First-principles data

Within r2SCAN+rVV10, the (10-14) surface of Ga2SeS (P3m1) (remark: perhaps lowered by a distortion) is found to have a surface energy of 0.32 J/m2.